Al1 Nb1 Ru2 (#123) by DFT-LDA → cell parameter a 3.062 Å, lattice constant c 6.024 Å
Al1 As1 In1 P1 (#156) by r2SCAN meta-GGA → cell parameter a 4.085 Å, lattice constant c 6.713 Å, density 4.240 g/cc, average nearest-neighbour interatomic distance 2.438 Å, minimum atomic pair distance r$_{min}$ 2.367 Å
B20 NiSi, $\mathrm{Fe_{Ni}}$, sublattice concentration 1/16 by DFT (PBEsol) → cell parameter a 4.457 Å, average distance from the dopant site to its 7 nearest neighbors 2.352 Å, per-atom volume change ΔV/V$_{0}$ -0.759 %
Ge1 Mg1 P2 (#122) by r2SCAN meta-GGA → cell parameter a 5.759 Å, lattice constant c 10.61 Å
TaNbC2 (R-3m) by DFT (PBE) → cell parameter a 3.169 Å, lattice constant c 31.04 Å
Ge1 Pb1 S1 Te1 (#160), $\mathrm{In_{Pb}}$, sublattice concentration 1/7 by DFT (PBEsol) → cell parameter a 4.156 Å, lattice constant c 20.56 Å, average distance from the dopant site to its 3 nearest neighbors 2.706 Å, per-atom volume change ΔV/V$_{0}$ -1.338 %
Ge4 Nb1 Ti1 (#22) by r2SCAN meta-GGA → cell parameter a 5.015 Å, lattice constant b 8.675 Å, lattice constant c 8.820 Å, density 7.465 g/cc, average nearest-neighbour interatomic distance 2.627 Å, minimum atomic pair distance r$_{min}$ 2.616 Å
C2 Si1 Zr1 (#160) by DFT (PBE) → cell parameter a 3.315 Å, lattice constant c 16.96 Å